{"compound": "freestanding HfO₂ membrane with (100) faces and 8 cation layers, derived from the tetragonal P42/nmc polymorph", "system": "hkl in the 3.6 × 3.6 × 5.2 Å cell setting, 3 HF/37 Å² adsorbed on each face", "method": "r2SCAN on r2SCAN+rVV10 geometries", "remark": "not checked against measurements", "ΔE_bulk of the parent phase relative to the m-phase (P21/c) [meV per cation]": 147.5}
{"compound": "freestanding ZrO₂ membrane with (001) faces and 6 cation layers, derived from the polar oIII polymorph (Pca2_1)", "system": "1 × (2 Cl in place of one O) on each side of the 27 Å² cell, polar c-axis, sides named by the as-cut polarization direction", "method": "r2SCAN+rVV10", "remark": "not checked against measurements", "ΔE_bulk of the parent phase relative to the m-phase (P21/c) [meV per cation]": 34.8}
{"compound": "freestanding Hf₀.₅Zr₀.₅O₂ membrane with (011) faces and 8 cation layers, derived from the polar oIII polymorph (Pca2_1)", "system": "Ps along c, interleaved Hf and Zr atomic layers, double-sided HF adsorption, 3 per side per 37 Å² cell", "method": "PBEsol on r2SCAN+rVV10 geometries", "remark": "not checked against measurements", "ΔE_bulk of the parent phase relative to the m-phase (P21/c) [meV per cation]": 55.2}